{"compound": "CdYbBaSb₂", "space_group": "Cmc2₁, #36", "method": "r2SCAN+rVV10", "net magnetization [μB/atom]": 0.00}
{"compound": "AlBr3", "space_group": "C2/m", "method": "r2SCAN+rVV10", "net magnetization [μB/atom]": 0.00}
{"compound": "CaMgCu4", "space_group": "F-43m", "method": "DFT (r2SCAN)", "net magnetization [μB/atom]": 0.00}
{"compound": "Al₃RuTh₃Si₂", "space_group": "P6̄2m, #189", "method": "DFT (r2SCAN)", "net magnetization [μB/atom]": 0.00}
{"compound": "ZnMg₂BN₃", "space_group": "P6₃/mmc, #194", "method": "r2SCAN+rVV10", "net magnetization [μB/atom]": 0.00}
{"compound": "Ba₂N", "space_group": "R3̄m, #166", "method": "DFT (r2SCAN)", "net magnetization [μB/atom]": 0.00}
{"compound": "schiavinatoite (NbBO₄)", "method": "DFT (r2SCAN)", "net magnetization [μB/atom]": 0.00}
{"compound": "CsPd3PbSe2", "space_group": "R-3m", "method": "DFT (r2SCAN)", "remark": "the magnetic order is undecided", "net magnetization [μB/atom]": 0.13}
{"compound": "SrSbH", "space_group": "P2₁/m, #11", "method": "DFT (r2SCAN)", "net magnetization [μB/atom]": 0.00}
{"compound": "KScS2", "space_group": "R-3m", "method": "r2SCAN+rVV10", "net magnetization [μB/atom]": 0.00}
{"compound": "Ti₂LiN₃", "space_group": "Immm, #71", "method": "DFT (r2SCAN)", "net magnetization [μB/atom]": 0.00}
{"compound": "K₄OBr₂", "space_group": "I4/mmm, #139", "method": "DFT (r2SCAN)", "net magnetization [μB/atom]": 0.00}
{"compound": "Cs₂HF₂Br", "space_group": "P4/mmm, #123", "method": "DFT (r2SCAN)", "net magnetization [μB/atom]": 0.00}
{"compound": "In₂ScTe₃", "space_group": "P3̄m1, #164", "method": "DFT (r2SCAN)", "net magnetization [μB/atom]": 0.00}
{"compound": "AlKTe₂", "space_group": "I4̄2d, #122", "method": "hybrid DFT (HSE06)", "net magnetization [μB/atom]": 0.00}
{"compound": "ScZnNaTe₃", "space_group": "Cmcm, #63", "method": "r2SCAN+rVV10", "net magnetization [μB/atom]": 0.00}
{"compound": "AcSbTe", "space_group": "I4/mmm, #139", "method": "DFT (r2SCAN)", "net magnetization [μB/atom]": 0.00}
{"compound": "In5Sb", "space_group": "C2/m", "method": "r2SCAN+rVV10", "net magnetization [μB/atom]": 0.00}
{"compound": "Na3AlF6", "space_group": "Fm-3m", "method": "r2SCAN+rVV10", "net magnetization [μB/atom]": 0.00}
{"compound": "Tl5S2I", "space_group": "I4/mcm", "method": "DFT (r2SCAN)", "net magnetization [μB/atom]": 0.00}
{"compound": "Sn₂GaNa", "space_group": "C222₁, #20", "method": "r2SCAN+rVV10", "net magnetization [μB/atom]": 0.00}
{"compound": "BeZnSi₂O₆", "space_group": "C2, #5", "method": "DFT (r2SCAN)", "net magnetization [μB/atom]": 0.00}
{"compound": "Sc₂Pd₃Te₃", "space_group": "Imm2, #44", "method": "r2SCAN+rVV10", "net magnetization [μB/atom]": 0.00}
{"compound": "NiMg₂H₄", "space_group": "I4̄2m, #121", "method": "r2SCAN+rVV10", "net magnetization [μB/atom]": 0.00}
{"compound": "B35 SnCo", "method": "DFT (r2SCAN)", "remark": "the magnetic order is undecided", "net magnetization [μB/atom]": 0.00}
{"compound": "Na₂BH₄", "space_group": "P2₁/m, #11", "method": "DFT (r2SCAN)", "net magnetization [μB/atom]": 0.00}
{"compound": "rock-salt PdH", "method": "DFT (r2SCAN)", "net magnetization [μB/atom]": 0.00}
{"compound": "YSCl", "space_group": "Pnma, #62", "method": "r2SCAN+D4", "net magnetization [μB/atom]": 0.00}
{"compound": "ScLuNa₂O₄", "space_group": "R3̄m, #166", "method": "DFT (r2SCAN)", "net magnetization [μB/atom]": 0.00}
{"compound": "MgCaBr₄", "space_group": "R3̄m, #166", "method": "r2SCAN+rVV10", "net magnetization [μB/atom]": 0.00}
{"compound": "LaOBr₃", "space_group": "Cmc2₁, #36", "method": "r2SCAN+rVV10", "net magnetization [μB/atom]": 0.00}
{"compound": "Ti₂Si", "space_group": "I4/mcm, #140", "method": "DFT (r2SCAN)", "net magnetization [μB/atom]": 0.00}